Crystal, Space group, Functional, E_ST (electron) [eV], Electron polaron level below the CBM [eV], E_CBM − E_level for an electron self-trapped on tungsten [eV]
CsAlW2O8, P-3m1, r2SCAN, 1.04, 2.48, 2.48